LiScZrCoCu2Al3 [Pm] / HISS+SOC (remark: doubtful: the cell and its end members may not have kept one structure) / excess enthalpy over a mechanical mixture of Amm2 Sc2ZrCoCu2Al3 and Amm2 Li2ZrCoCu2Al3 44.07 meV/atom